compound & space group & system & method & remark & surface energy [J/m²] \\
\hline
KMo$_2$AgC$_2$ (11$\bar{2}$0) & P$\bar{6}$m2 & slab thickness = 9.3 Å & PBEsol & - & 1.01 \\
Ag$_2$CuSn (100) & Pmn2$_1$ & slab thickness = 6.9 Å & vdW-DF & doubtful: it includes the strain energy of another functional's geometry & 0.51 \\
SrCo$_2$As$_2$ (101) & I4/mmm & slab thickness = 3.7 Å & PBEsol & - & 1.14 \\
Si$_3$C (11$\bar{2}$0) & R3m & slab thickness = 5.1 Å & PET-OMat-S (machine-learned potential) & - & 1.08 \\
InGaAlAs3 & Imm2 & (010) surface, 6.2 Å film & WC & doubtful: it includes the strain energy of another functional's geometry & 0.73 \\
MgZn2-type KAu$_2$ (10$\bar{1}$0) & - & slab thickness = 10.0 Å & PBE & - & 0.33 \\
Ta$_5$NbN$_6$ (10$\bar{1}$0) & P$\bar{6}$2m & slab thickness = 4.5 Å & r²SCAN & doubtful: it includes the strain energy of another functional's geometry & 3.59 \\
GaAlNP (11$\bar{2}$0) & P3m1 & slab thickness = 5.3 Å & LAK & doubtful: it includes the strain energy of another functional's geometry & 0.74 \\